| Formula | Space group | System | Functional | Remark | Mean electron mass [m_e] |
|---|---|---|---|---|---|
| Hf₂ZrTiO₈ | P2/m | +1% uniaxial strain parallel to [001] | PBEsol | doubtful | 1.49 |